DFT results

Compound; Space group; Case; Functional; Remark; Zero phonon line (hole capture at charge +1) [eV]; Relaxation energy (hole capture at charge +1) [eV]; Mean phonon energy (hole capture at charge +1) [meV]; Classical barrier to nonradiative capture (hole capture at charge +1) [eV]
Ca11Al14O32; C2; O vacancy, site 4c at 0.22 0.3 0.63; r²SCAN with HSE06 band edges; further charges may be stable; 2.46; 2.45; 46; 0.00